Pd9Zr2Mg (P4/mmm) | r2SCAN | mean imaginary part of the interband dielectric function from 800 to 2500 nm: 14
CuSc6As2 (P-62m) | r2SCAN | mean imaginary part of the interband dielectric function from 800 to 2500 nm: 22
Ni3RuSi4 (Pm) | r2SCAN | mean imaginary part of the interband dielectric function from 800 to 2500 nm: 19
Au2Pt4Pd (Cmmm) | r2SCAN | mean imaginary part of the interband dielectric function from 800 to 2500 nm: 62
Cu5Rh (C2/m) | r2SCAN | mean imaginary part of the interband dielectric function from 800 to 2500 nm: 42
ReTiSi (P-62m) | r2SCAN | mean imaginary part of the interband dielectric function from 800 to 2500 nm: 16
Ga2Hg3I2 (P2/m) | r²SCAN+rVV10 | mean imaginary part of the interband dielectric function from 800 to 2500 nm: 7.4
CuMnLa2N (P4/mmm) | r2SCAN | mean imaginary part of the interband dielectric function from 800 to 2500 nm: 26
Ga5Ru6Ta (Cmmm) | r2SCAN | mean imaginary part of the interband dielectric function from 800 to 2500 nm: 19
Al5Mn3 (I4/mmm) | r2SCAN | mean imaginary part of the interband dielectric function from 800 to 2500 nm: 38
GaPtRh6 (C2/m) | r2SCAN | mean imaginary part of the interband dielectric function from 800 to 2500 nm: 109
Ru3Nb2Zr (P4/mmm) | r2SCAN | mean imaginary part of the interband dielectric function from 800 to 2500 nm: 33
Sc2Hf2Zr3 (C2/m) | r2SCAN | mean imaginary part of the interband dielectric function from 800 to 2500 nm: 38
Rh4NbTi5 (P4/mmm) | r2SCAN | mean imaginary part of the interband dielectric function from 800 to 2500 nm: 45
Au3WTi4 (P4/mmm) | r2SCAN | mean imaginary part of the interband dielectric function from 800 to 2500 nm: 35
SrZnP (Pnma) | r2SCAN | mean imaginary part of the interband dielectric function from 800 to 2500 nm: 8.5